With transition-state theory on RPBE with r2SCAN+rVV10's prefactor, we obtain for Co on Ru(0001)-supported pseudomorphic bilayer Pt (one adatom) (remark: not checked against measurements; the adatom is metastable, as it's lower once it enters or rearranges the surface; the added element's arrangement is assumed; only a scale, as the barrier is under 3 kT) a hop frequency per pathway in the easiest direction at 400 °C of 1.3e+11 s⁻¹.
Calculations on an individual aluminum atom adsorbed on the (110) surface of tantalum under an equibiaxial compressive strain of 1.5% with transition-state theory on PBEsol with r2SCAN+rVV10's prefactor (remark: not checked against measurements) yield a hop frequency per pathway in the easiest direction at 25 °C of 1.2e+07 s⁻¹, a hop frequency per pathway in the easiest direction at 100 °C of 1.6e+08 s⁻¹, a hop frequency per pathway in the easiest direction at 250 °C of 3e+09 s⁻¹ and a hop frequency per pathway in the easiest direction at 400 °C of 1.6e+10 s⁻¹.
Calculations on a single Ta adatom on Ni(111) under 1.5% of biaxial compression with transition-state theory on r2SCAN+rVV10 with RPBE's prefactor (remark: not checked against measurements) yield a hop frequency per pathway in the easiest direction at 25 °C of 3.9e+10 s⁻¹ and a hop frequency per pathway in the easiest direction at 100 °C of 9e+10 s⁻¹.
With transition-state theory on HSE06//r2SCAN+rVV10 with r2SCAN+rVV10's prefactor, we obtain for a single silver adatom on the chlorine-terminated (111) surface of silicon (one chlorine atom per top-layer atom) (remark: the same calculation in r2SCAN+rVV10 missed its lab check on barriers; the program warned about an electronic state) a hop frequency per pathway in the easiest direction at 25 °C of 6.2e+09 s⁻¹, a hop frequency per pathway in the easiest direction at 100 °C of 1.9e+10 s⁻¹ and a hop frequency per pathway in the easiest direction at 250 °C of 7e+10 s⁻¹.
Calculations on a single Ag adatom on Pt(111) under 3% of biaxial compression with transition-state theory on PBEsol with r2SCAN+rVV10's prefactor (remark: not checked against measurements) yield a hop frequency per pathway in the easiest direction at 25 °C of 2.7e+10 s⁻¹ and a hop frequency per pathway in the easiest direction at 100 °C of 5.9e+10 s⁻¹.
Calculations on Ag₁ on 1.5% biaxially strained (tensile) graphene with transition-state theory on rev-vdW-DF2 (remark: the same calculation in r2SCAN+rVV10 missed its lab check on barriers; the prefactor is assumed, and may be tenfold off; only a scale, as the barrier is under 3 kT) yield a hop frequency per pathway in the easiest direction at 25 °C of 6e+12 s⁻¹, a hop frequency per pathway in the easiest direction at 100 °C of 7.5e+12 s⁻¹, a hop frequency per pathway in the easiest direction at 250 °C of 1.1e+13 s⁻¹ and a hop frequency per pathway in the easiest direction at 400 °C of 1.4e+13 s⁻¹.
With transition-state theory on PBEsol with r2SCAN+rVV10's prefactor, we obtain for a single Y adatom on Au(100) (remark: the same calculation in r2SCAN+rVV10 missed its lab check on barriers; the adatom is metastable, as it's lower once it enters or rearranges the surface) a hop frequency per pathway in the easiest direction at 25 °C of 0.086 s⁻¹, a hop frequency per pathway in the easiest direction at 100 °C of 44 s⁻¹, a hop frequency per pathway in the easiest direction at 250 °C of 54000 s⁻¹ and a hop frequency per pathway in the easiest direction at 400 °C of 2.8e+06 s⁻¹.
With transition-state theory on r2SCAN+rVV10, we obtain for a single Cr atom adsorbed on monolayer 1T-HfS₂ (remark: this method missed its lab check on barriers; may depend on the cell and k-mesh) a hop frequency per pathway in the easiest direction at 25 °C of 2100 s⁻¹, a hop frequency per pathway in the easiest direction at 100 °C of 160000 s⁻¹, a hop frequency per pathway in the easiest direction at 250 °C of 2.2e+07 s⁻¹ and a hop frequency per pathway in the easiest direction at 400 °C of 3.4e+08 s⁻¹.